DFT results

gas-phase reaction V(nPr)Cl3 → VCl3 + nPr / a collision-limit estimate on ωB97M(2)//PBE0-D3(BJ) (remark: not checked against measurements) / upper-limit estimate of log10(k$_{∞}$ / s⁻¹) at T = 200 °C: -1.4 / upper-limit estimate of log10(k$_{∞}$ / s⁻¹) at T = 300 °C: 2.3 / upper-limit estimate of log10(k$_{∞}$ / s⁻¹) at T = 400 °C: 4.8
gas-phase reaction TeMe(OH) → TeMe + OH / a collision-limit estimate on PBE0-D3(BJ) (remark: not checked against measurements; spin-orbit coupling is treated only roughly) / upper-limit estimate of log10(k$_{∞}$ / s⁻¹) at T = 200 °C: -11.0 / upper-limit estimate of log10(k$_{∞}$ / s⁻¹) at T = 300 °C: -6.1 / upper-limit estimate of log10(k$_{∞}$ / s⁻¹) at T = 400 °C: -2.7
gas-phase reaction [Cu(OH)]2 → 2 Cu(OH) / a collision-limit estimate on PBE0-D3(BJ) (remark: not checked against measurements) / upper-limit estimate of log10(k$_{∞}$ / s⁻¹) at T = 200 °C: -4.6 / upper-limit estimate of log10(k$_{∞}$ / s⁻¹) at T = 300 °C: -0.9 / upper-limit estimate of log10(k$_{∞}$ / s⁻¹) at T = 400 °C: 1.7
gas-phase reaction Hf(OMe)4(OMe2) → Hf(OMe)4 + Me2O / a collision-limit estimate on ωB97M-V//PBE0-D3(BJ) (remark: not checked against measurements) / upper-limit estimate of log10(k$_{∞}$ / s⁻¹) at T = 200 °C: 12.0 / upper-limit estimate of log10(k$_{∞}$ / s⁻¹) at T = 300 °C: 12.9
the gas-phase reaction Si(OMe)3(dmae) → Si(OMe)3 + dmae, dmae: 2-dimethylaminoethoxo / a collision-limit estimate on ωB97M-V//PBE0-D3(BJ) (remark: not checked against measurements) / upper-limit estimate of log10(k$_{∞}$ / s⁻¹) at T = 200 °C: -37.1 / upper-limit estimate of log10(k$_{∞}$ / s⁻¹) at T = 300 °C: -26.9 / upper-limit estimate of log10(k$_{∞}$ / s⁻¹) at T = 400 °C: -19.8
the gas-phase reaction Mn(OAc)2 → Mn(OAc) + OAc / a collision-limit estimate on PBE0-D3(BJ) (remark: not checked against measurements; the functionals disagree widely) / upper-limit estimate of log10(k$_{∞}$ / s⁻¹) at T = 200 °C: -29.4 / upper-limit estimate of log10(k$_{∞}$ / s⁻¹) at T = 300 °C: -20.8 / upper-limit estimate of log10(k$_{∞}$ / s⁻¹) at T = 400 °C: -14.7
gas-phase reaction SrI2 → SrI + I / a collision-limit estimate on PBE0-D3(BJ) (remark: not checked against measurements) / upper-limit estimate of log10(k$_{∞}$ / s⁻¹) at T = 200 °C: -22.1 / upper-limit estimate of log10(k$_{∞}$ / s⁻¹) at T = 300 °C: -15.4 / upper-limit estimate of log10(k$_{∞}$ / s⁻¹) at T = 400 °C: -10.8
the gas-phase reaction [InH2F]2 → 2 InH2F / a collision-limit estimate on CCSD(T)//PBE0-D3(BJ) (remark: not checked against measurements) / upper-limit estimate of log10(k$_{∞}$ / s⁻¹) at T = 200 °C: -3.3 / upper-limit estimate of log10(k$_{∞}$ / s⁻¹) at T = 300 °C: 0.4 / upper-limit estimate of log10(k$_{∞}$ / s⁻¹) at T = 400 °C: 3.0
gas-phase reaction Al(CF3)Cl2 → Al(CF3)Cl + Cl / a collision-limit estimate on ωB97M(2)//PBE0-D3(BJ) (remark: not checked against measurements) / upper-limit estimate of log10(k$_{∞}$ / s⁻¹) at T = 200 °C: -36.7 / upper-limit estimate of log10(k$_{∞}$ / s⁻¹) at T = 300 °C: -27.3 / upper-limit estimate of log10(k$_{∞}$ / s⁻¹) at T = 400 °C: -20.8
the gas-phase reaction AlCl(NMe2)2 → Al(NMe2)2 + Cl / a collision-limit estimate on ωB97M(2)//PBE0-D3(BJ) (remark: not checked against measurements) / upper-limit estimate of log10(k$_{∞}$ / s⁻¹) at T = 200 °C: -39.0 / upper-limit estimate of log10(k$_{∞}$ / s⁻¹) at T = 300 °C: -29.3 / upper-limit estimate of log10(k$_{∞}$ / s⁻¹) at T = 400 °C: -22.4
the gas-phase reaction WF5(OSiMe3) → WF5 + OSiMe3 / a collision-limit estimate on ωB97M(2)//PBE0-D3(BJ) (remark: not checked against measurements) / upper-limit estimate of log10(k$_{∞}$ / s⁻¹) at T = 200 °C: -31.0 / upper-limit estimate of log10(k$_{∞}$ / s⁻¹) at T = 300 °C: -22.2 / upper-limit estimate of log10(k$_{∞}$ / s⁻¹) at T = 400 °C: -15.9
gas-phase reaction GaMe(NH2)2 → Ga(NH2)2 + Me / a collision-limit estimate on CCSD(T)//PBE0-D3(BJ) (remark: not checked against measurements; a structure keeps a stray imaginary mode) / upper-limit estimate of log10(k$_{∞}$ / s⁻¹) at T = 200 °C: -19.3 / upper-limit estimate of log10(k$_{∞}$ / s⁻¹) at T = 300 °C: -12.9 / upper-limit estimate of log10(k$_{∞}$ / s⁻¹) at T = 400 °C: -8.4
gas-phase reaction BH2(CF3) → BH2 + CF3 / a collision-limit estimate on ωB97M-V//PBE0-D3(BJ) (remark: not checked against measurements) / upper-limit estimate of log10(k$_{∞}$ / s⁻¹) at T = 200 °C: -30.5 / upper-limit estimate of log10(k$_{∞}$ / s⁻¹) at T = 300 °C: -22.1 / upper-limit estimate of log10(k$_{∞}$ / s⁻¹) at T = 400 °C: -16.2
gas-phase reaction SiCl3(NSi2H6) → SiCl3 + NSi2H6, NSi2H6: disilylamido / a collision-limit estimate on ωB97M(2)//PBE0-D3(BJ) (remark: not checked against measurements) / upper-limit estimate of log10(k$_{∞}$ / s⁻¹) at T = 200 °C: -34.1 / upper-limit estimate of log10(k$_{∞}$ / s⁻¹) at T = 300 °C: -24.7 / upper-limit estimate of log10(k$_{∞}$ / s⁻¹) at T = 400 °C: -18.1
gas-phase reaction SiF(OH)3 → SiF(OH)2 + OH / a collision-limit estimate on PBE0-D3(BJ) (remark: not checked against measurements) / upper-limit estimate of log10(k$_{∞}$ / s⁻¹) at T = 200 °C: -42.2 / upper-limit estimate of log10(k$_{∞}$ / s⁻¹) at T = 300 °C: -31.6 / upper-limit estimate of log10(k$_{∞}$ / s⁻¹) at T = 400 °C: -24.2
gas-phase reaction Si(CH2Ph)(OMe)3 → Si(OMe)3 + CH2Ph / a collision-limit estimate on ωB97M(2)//PBE0-D3(BJ) (remark: not checked against measurements) / upper-limit estimate of log10(k$_{∞}$ / s⁻¹) at T = 200 °C: -19.9 / upper-limit estimate of log10(k$_{∞}$ / s⁻¹) at T = 300 °C: -12.9 / upper-limit estimate of log10(k$_{∞}$ / s⁻¹) at T = 400 °C: -7.9
the gas-phase reaction TiCl3(NC4H8) → TiCl3 + NC4H8, NC4H8: pyrrolidino / a collision-limit estimate on ωB97M(2)//PBE0-D3(BJ) (remark: not checked against measurements) / upper-limit estimate of log10(k$_{∞}$ / s⁻¹) at T = 200 °C: -15.8 / upper-limit estimate of log10(k$_{∞}$ / s⁻¹) at T = 300 °C: -9.7 / upper-limit estimate of log10(k$_{∞}$ / s⁻¹) at T = 400 °C: -5.4
gas-phase reaction NbCl5(OMe2) → NbCl5 + Me2O / a collision-limit estimate on PBE0-D3(BJ) (remark: not checked against measurements) / upper-limit estimate of log10(k$_{∞}$ / s⁻¹) at T = 200 °C: 10.7 / upper-limit estimate of log10(k$_{∞}$ / s⁻¹) at T = 300 °C: 11.9 / upper-limit estimate of log10(k$_{∞}$ / s⁻¹) at T = 400 °C: 12.7
gas-phase reaction SbMe2(SH) → SbMe2 + SH / a collision-limit estimate on ωB97M(2)//PBE0-D3(BJ) (remark: not checked against measurements) / upper-limit estimate of log10(k$_{∞}$ / s⁻¹) at T = 200 °C: -12.7 / upper-limit estimate of log10(k$_{∞}$ / s⁻¹) at T = 300 °C: -7.5 / upper-limit estimate of log10(k$_{∞}$ / s⁻¹) at T = 400 °C: -3.8
the gas-phase reaction Ti(SiCl3)(NMe2)3 → Ti(NMe2)3 + SiCl3 / a collision-limit estimate on ωB97M(2)//PBE0-D3(BJ) (remark: not checked against measurements) / upper-limit estimate of log10(k$_{∞}$ / s⁻¹) at T = 200 °C: -13.8 / upper-limit estimate of log10(k$_{∞}$ / s⁻¹) at T = 300 °C: -7.9 / upper-limit estimate of log10(k$_{∞}$ / s⁻¹) at T = 400 °C: -3.8
gas-phase reaction Mo(PF3)5 → Mo(PF3)4 + PF3 / a collision-limit estimate on r2SCAN-D4//PBE0-D3(BJ) (remark: not checked against measurements) / upper-limit estimate of log10(k$_{∞}$ / s⁻¹) at T = 200 °C: -0.2 / upper-limit estimate of log10(k$_{∞}$ / s⁻¹) at T = 300 °C: 3.0 / upper-limit estimate of log10(k$_{∞}$ / s⁻¹) at T = 400 °C: 5.3
the gas-phase reaction BiMeCl2 → BiCl2 + Me / a collision-limit estimate on ωB97M(2)//PBE0-D3(BJ) (remark: not checked against measurements) / upper-limit estimate of log10(k$_{∞}$ / s⁻¹) at T = 200 °C: -5.9 / upper-limit estimate of log10(k$_{∞}$ / s⁻¹) at T = 300 °C: -1.8 / upper-limit estimate of log10(k$_{∞}$ / s⁻¹) at T = 400 °C: 1.1
gas-phase reaction GeH2(PH3) → GeH2 + PH3 / a collision-limit estimate on ωB97M(2)//PBE0-D3(BJ) (remark: not checked against measurements) / upper-limit estimate of log10(k$_{∞}$ / s⁻¹) at T = 200 °C: 7.5 / upper-limit estimate of log10(k$_{∞}$ / s⁻¹) at T = 300 °C: 9.1 / upper-limit estimate of log10(k$_{∞}$ / s⁻¹) at T = 400 °C: 10.1
gas-phase reaction WBr2 → WBr + Br / a collision-limit estimate on PBE0-D3(BJ) (remark: not checked against measurements; a ground state's spin is unsure) / upper-limit estimate of log10(k$_{∞}$ / s⁻¹) at T = 200 °C: -25.5 / upper-limit estimate of log10(k$_{∞}$ / s⁻¹) at T = 300 °C: -18.3 / upper-limit estimate of log10(k$_{∞}$ / s⁻¹) at T = 400 °C: -13.3
the gas-phase reaction Cr(C2Me2)(CO)5 → Cr(C2Me2)(CO)4 + CO, C2Me2: 2-butyne / a collision-limit estimate on ωB97M-V//PBE0-D3(BJ) (remark: not checked against measurements) / upper-limit estimate of log10(k$_{∞}$ / s⁻¹) at T = 200 °C: 11.3 / upper-limit estimate of log10(k$_{∞}$ / s⁻¹) at T = 300 °C: 12.3 / upper-limit estimate of log10(k$_{∞}$ / s⁻¹) at T = 400 °C: 13.1
the gas-phase reaction La(nPr)3 → La(nPr)2 + nPr / a collision-limit estimate on PBE0-D3(BJ) (remark: not checked against measurements) / upper-limit estimate of log10(k$_{∞}$ / s⁻¹) at T = 200 °C: -8.1 / upper-limit estimate of log10(k$_{∞}$ / s⁻¹) at T = 300 °C: -3.0 / upper-limit estimate of log10(k$_{∞}$ / s⁻¹) at T = 400 °C: 0.6
the gas-phase reaction MoCl(NMe2)4 → MoCl(NMe2)3 + NMe2 / a collision-limit estimate on ωB97M(2)//PBE0-D3(BJ) (remark: not checked against measurements) / upper-limit estimate of log10(k$_{∞}$ / s⁻¹) at T = 200 °C: -1.3 / upper-limit estimate of log10(k$_{∞}$ / s⁻¹) at T = 300 °C: 2.3 / upper-limit estimate of log10(k$_{∞}$ / s⁻¹) at T = 400 °C: 4.8
gas-phase reaction Mo(CO)5(NMe3) → Mo(CO)4(NMe3) + CO / a collision-limit estimate on CCSD(T)//PBE0-D3(BJ) (remark: not checked against measurements) / upper-limit estimate of log10(k$_{∞}$ / s⁻¹) at T = 200 °C: 2.2 / upper-limit estimate of log10(k$_{∞}$ / s⁻¹) at T = 300 °C: 5.0 / upper-limit estimate of log10(k$_{∞}$ / s⁻¹) at T = 400 °C: 6.8
gas-phase reaction AsF3 → AsF2 + F / a collision-limit estimate on ωB97M(2)//PBE0-D3(BJ) (remark: not checked against measurements) / upper-limit estimate of log10(k$_{∞}$ / s⁻¹) at T = 200 °C: -36.0 / upper-limit estimate of log10(k$_{∞}$ / s⁻¹) at T = 300 °C: -26.7 / upper-limit estimate of log10(k$_{∞}$ / s⁻¹) at T = 400 °C: -20.2
gas-phase reaction Te(OtBu)2 → Te(OtBu) + OtBu / a collision-limit estimate on ωB97M(2)//PBE0-D3(BJ) (remark: not checked against measurements) / upper-limit estimate of log10(k$_{∞}$ / s⁻¹) at T = 200 °C: -7.5 / upper-limit estimate of log10(k$_{∞}$ / s⁻¹) at T = 300 °C: -2.6 / upper-limit estimate of log10(k$_{∞}$ / s⁻¹) at T = 400 °C: 0.8
the gas-phase reaction GaCl2(NMe2) → GaCl(NMe2) + Cl / a collision-limit estimate on ωB97M(2)//PBE0-D3(BJ) (remark: not checked against measurements) / upper-limit estimate of log10(k$_{∞}$ / s⁻¹) at T = 200 °C: -29.6 / upper-limit estimate of log10(k$_{∞}$ / s⁻¹) at T = 300 °C: -21.4 / upper-limit estimate of log10(k$_{∞}$ / s⁻¹) at T = 400 °C: -15.7
the gas-phase reaction Si(tBu)(NMe2)3 → Si(NMe2)3 + tBu / a collision-limit estimate on PBE0-D3(BJ) (remark: not checked against measurements) / upper-limit estimate of log10(k$_{∞}$ / s⁻¹) at T = 200 °C: -12.2 / upper-limit estimate of log10(k$_{∞}$ / s⁻¹) at T = 300 °C: -6.4 / upper-limit estimate of log10(k$_{∞}$ / s⁻¹) at T = 400 °C: -2.3